First-principles data

1. Hg3SSeTe(11-20) slab (space group P3m1, #156), film thickness 8.9 Å: HSE06 ionisation energy 5.8 eV
2. rh-indium sesquioxide(0001) slab, film thickness 12.1 Å: PBEsol+D3(BJ) ionisation energy 6.4 eV [lab value: In2O3 (Ia-3): ionisation energy = 8.15 eV]
3. Sc2Ge2S5 (space group P-3m1), sheet, 2 layers: rev-vdW-DF2 ionisation energy 6.2 eV
4. MgNb2O6 (space group P-421m), (100) surface, 9.5 Å film: PBEsol ionisation energy 7.5 eV
5. WSTe (space group R3m), sheet, 1 layer: rVV10 (remark: doubtful) ionisation energy 4.4 eV
6. SiGeO4(100) slab (space group P21, #4), film thickness 4.3 Å: r2SCAN ionisation energy 8.7 eV
7. ScInO3(11-20) slab (space group R3c, #161), film thickness 5.4 Å: HSE03 ionisation energy 7.3 eV
8. stannite copper cadmium germanium selenide(100) slab, film thickness 14.3 Å: PBE ionisation energy 5.4 eV
9. CsTlClI(110) slab (space group P4mm, #99), film thickness 3.4 Å: WC ionisation energy 4.9 eV
10. Ga2NP(11-20) slab (space group P3m1, #156), film thickness 5.3 Å: vdW-DF-C09 ionisation energy 5.3 eV
11. GaS, sheet: HSE06@PBE ionisation energy 6.8 eV
12. Li2GeO3 (space group Cmc21), (110) surface, 14.3 Å film: PBE ionisation energy 6.0 eV
13. KRbAu2(110) slab (space group Fm-3m, #225), film thickness 8.7 Å: PBE ionisation energy 3.6 eV
14. HfSSe, neutral Se on the S site (site 1 of 3) in a sheet, 27 atoms per supercell: PBE ionisation energy 5.9 eV
15. Sb2OTe2 (space group C2/m, #12), two-dimensional crystal, 2 ML: PBE+D3 ionisation energy 4.1 eV
16. half-Heusler yttrium platinum antimonide(110) slab, film thickness 13.8 Å: HSE06 ionisation energy 3.8 eV